DFT results

When the (11-20) surface of rhombohedral PtAg3 (R-3m, rhombohedral) (5.6 Å thin film) is calculated with HSE06, the density of states within about 0.2 eV of the Fermi level is 0.289 states/eV per atom. When PdFeTe2 (P-3m1) is calculated with PBEsol, the density of states within about 0.2 eV of the Fermi level is 0.884 states/eV per atom, the mean Fermi velocity is 3.110 10⁵ m/s, the spin polarisation near the Fermi level is -14.70 % and the largest spin moment on one atom is 0.543 μB. When the (001) surface of tetragonal HfIn2 (I4_1/amd, tetragonal) (6.7 Å thin film) is calculated with r²SCAN+SOC, the density of states within about 0.2 eV of the Fermi level is 0.497 states/eV per atom. We ran v2-sregTM on the (110) surface of tetragonal AuAg8 (I4/mmm, tetragonal) (6.1 Å thin film) (remark: doubtful: the k-mesh, or the interpolation on it, may be too coarse) and found that its density of states within about 0.2 eV of the Fermi level is 0.339 states/eV per atom. We ran r2SCAN on the (100) surface of Nb2WTiO8 (Cmmm) (10.2 Å film) and found that its density of states within about 0.2 eV of the Fermi level is 0.370 states/eV per atom. When a (101) film of Mg4GaSn (about 11 Å thick ({111} on the underlying cubic axes), with Li for the outermost Mg) is calculated with HSE06 (remark: doubtful), the density of states within about 0.2 eV of the Fermi level is 0.419 states/eV per atom. We ran PBEsol on the (100) surface of monoclinic Ta2CoSi2 (C2/m, monoclinic) (8.4 Å thin film) and found that its density of states within about 0.2 eV of the Fermi level is 0.629 states/eV per atom. We ran r2SCAN on the (11-20) surface of SrLaCu2Sb2 (P-3m1) (6.6 Å film) and found that its density of states within about 0.2 eV of the Fermi level is 0.453 states/eV per atom.